Computed values

Compound & Functional & Remark & Result \\
\hline
monolayer PdS2 on VTe2 & r2SCAN+rVV10 with HSE06 band edges & this method failed a lab check: a barrier's change between two contacts, against spectra & electron barrier 0.89 eV; hole barrier 1.347 eV \\
P63/mmc Zr2InN(0001) on Imma MgB7(001) & r2SCAN+rVV10 & this method failed a lab check: work of separation & work of separation 3.52 J/m² \\
MgAs$_{4}$(100) (P4$_{1}$2$_{1}$2) on an AlAs(110) (F$\bar{4}$3m) substrate & r2SCAN+rVV10 & - & work of separation 0.82 J/m²; shortest distance across 2.42 Å; interface dipole -0.11 eV \\
BaAu$_{2}$P$_{4}$(011) (Fddd) covered by Ca$_{3}$SiO(110) (Pnma) & r2SCAN+rVV10 with HSE06 band edges & - & valence offset (film less substrate) 0.85 eV; conduction offset (film less substrate) 0.63 eV \\